Task: estimate the r²SCAN+rVV10 result for AuNaCl$_{2}$ [No. 12].
Answer: ΔH$_{f}$ -1.17 eV per atom

Task: estimate the r2SCAN meta-GGA result for RuLa$_{6}$Si$_{3}$ [No. 71].
Answer: ΔH$_{f}$ -0.57 eV per atom

Q: What does r²SCAN+U give for quadruple perovskite Fe$_{4}$Cu$_{3}$LuO$_{12}$?
A: The ΔH$_{f}$ is -1.59 eV per atom.

Task: estimate the DFT (PBE) result for SiC [No. 61].
Answer: ΔH$_{f}$ -0.12 eV per atom
When SiC (cubic, beta, F-43m) is measured, the formation enthalpy is -65.3 kJ/mol (298.15 K).

Task: estimate the r2SCAN meta-GGA result for BeLiN [No. 14].
Answer: ΔH$_{f}$ -0.89 eV per atom

Q: What does r2SCAN meta-GGA give for YLi$_{2}$BS$_{4}$ [No. 121]?
A: The ΔH$_{f}$ is -1.45 eV per atom.

Task: estimate the r2SCAN meta-GGA result for LaIr2Ge2 [I4/mmm].
Answer: ΔH$_{f}$ -0.86 eV per atom

Task: estimate the r2SCAN meta-GGA result for UOTe [P4/nmm].
Answer: ΔH$_{f}$ -2.41 eV per atom

Task: estimate the r2SCAN meta-GGA result for PdBaS$_{2}$ [No. 63].
Answer: ΔH$_{f}$ -1.44 eV per atom

Q: What does r2SCAN meta-GGA give for PbRuCe [No. 129]?
A: The ΔH$_{f}$ is -0.50 eV per atom.

Q: What does r²SCAN+U give for VKCl$_{2}$F$_{2}$ [No. 127]?
A: The ΔH$_{f}$ is -2.51 eV per atom.

Q: What does HSE06+D3 give for LuOF [No. 166]?
A: The ΔH$_{f}$ is -3.92 eV per atom.